Computed values

Formula; Case; Method; Isotropic ¹⁷O hyperfine coupling a [MHz]; Axial ¹⁷O hyperfine coupling b (A∥ = a + 2b) [MHz]; Quadrupole coupling eQVzz/h of ¹⁷O [MHz]; Field-gradient asymmetry η; Net spin on the atom (in its Voronoi cell) [electrons]; Net s spin on the atom (in its PAW sphere) [electrons]
α-quartz SiO2; nearest-neighbor Cu_i–B_Si pair, charge +1, spin 1/2, about C1 symmetry, nucleus: O with 2 Si at 1.68 to 1.69 Å and 1 Cu at 1.93 Å, 1.93 Å from the atom with the most spin; HSE06; -15.6; -6.29; 5.15; 0.60; 0.030; 0.002